Simulation summary

At the DFT (r2SCAN) level, Co4BeGeB2 [I4/mcm] shows a modulus of elasticity in shear of 109 GPa and a Young's modulus E of 278 GPa.

At the r2SCAN+U level, Cu3Al2W2O12 [Pn-3] shows a modulus of elasticity in shear of 128 GPa and a Young's modulus E of 325 GPa.

According to r2SCAN+rVV10, Na2CuAs [Cmcm] has a modulus of elasticity in shear of 22 GPa and a Young's modulus E of 55 GPa.

At the DFT (r2SCAN) level, ZnBePN3 [Cc] shows a modulus of elasticity in shear of 143 GPa and a Young's modulus E of 349 GPa.

At the DFT-PBEsol level, TaNbMo2B4 [Pm] shows a modulus of elasticity in shear of 206 GPa and a Young's modulus E of 506 GPa.

At the r2SCAN+rVV10 level, LiSr2CuAs2 [P-6m2] shows a modulus of elasticity in shear of 43 GPa and a Young's modulus E of 102 GPa.

At the DFT (r2SCAN) level, Ti2Ru2Pt2Al [I4/mmm] shows a modulus of elasticity in shear of 75 GPa and a Young's modulus E of 203 GPa.

According to r2SCAN+rVV10, CuMg2AlTe4 [I-42m] has a modulus of elasticity in shear of 18 GPa and a Young's modulus E of 47 GPa.